1. antimony thiophosphate (C222<sub>1</sub>, No. 20): HSE06+D3 net magnetization 0.00 μB per atom
2. Na1 O3 W1 (Im-3, No. 204): r2SCAN calculated energy band gap 0.00 eV
3. mercury gallium telluride (Pc, No. 7): HSE06 calculated energy band gap 1.56 eV
4. N2 Na1 Re1 (P-6m2, No. 187), temperature: 300: r2SCAN maximum directional lattice thermal conductivity at 300 K from the Boltzmann transport equation with r2SCAN 101.69 W/(m·K), lattice thermal conductivity along the least conductive direction at 300 K (r2SCAN) 9.72 W/(m·K), r2SCAN anisotropy ratio (max/min) of the lattice thermal conductivity κ<sub>L</sub> at 300 K 10.5, Tr(κ<sub>L</sub>)/3 of the isotopically pure material at 300 K (BTE, r2SCAN functional) 72.03 W/(m·K), average frequency-normalised phonon broadening at 300 K at the r2SCAN level 0.5 %, four-phonon scattering fraction for heat-carrying modes at 300 K from the Boltzmann transport equation with r2SCAN 11 %
5. palladium monotelluride (Fm-3m, No. 225): r2SCAN net magnetization 0.00 μB per atom
6. Mg1 S2 (P-42<sub>1</sub>m, No. 113): time-dependent LDA energy loss at the strongest EEL peak by time-dependent density functional theory 18.6 eV
7. Cs2 Ni3 Se4 (Fmmm, No. 69): r2SCAN, of the electrons alone, at long wavelengths n<sub>max</sub> − n<sub>min</sub> 0.672, refractive index 2.652
8. Bi1 Li1 O2 (P2/c, No. 13): r2SCAN m*<sub>DOS</sub>,e 0.95 m_e, smallest principal value of the conduction-band effective mass tensor 0.28 m_e, largest principal value of the conduction-band effective mass tensor 2.84 m_e, energy of the next band above the CBM at the same k-point, relative to the CBM 0.17 eV, m*<sub>DOS</sub>,h 2.73 m_e, hole effective mass in the lightest direction 1.09 m_e
9. Mn3SnTe4 (R-3m): r2SCAN+rVV10 ΔH<sub>f</sub> -0.46 eV/atom
10. As1 Se1 Ti2 (P-6m2, No. 187): anisotropic Eliashberg theory in PBEsol T<sub>c</sub> (aniso. Eliashberg) 0.1 K
11. TlCu6S4 (I4/mmm): r2SCAN density 6.46 g/cm3, formation energy with respect to competing phases 23 meV/atom, cohesive energy 3.65 eV/atom, D(E<sub>F</sub>) 0.40 per eV per atom
12. CaCu2SiSe4 (I222): r2SCAN largest principal effective mass of holes 0.476 m_e, separation ΔE between the top valence band and the next lower band at the hole band edge 1.77 eV
13. stibiotantalite (TaSbO<sub>4</sub>): r2SCAN, averaged at 300 K direction-averaged hole mass 2.97 m_e
14. Nb2 O10 Sr3 Ti1 (Cmcm, No. 63): r2SCAN, of the electrons alone, at long wavelengths refractive index 2.215, n<sub>max</sub> − n<sub>min</sub> 0.101
15. B1 Se3 Zr4 (P-3m1, No. 164): r2SCAN net magnetization 0.00 μB per atom
16. rubidium diselenite (P1, No. 1): r2SCAN net magnetization 0.00 μB per atom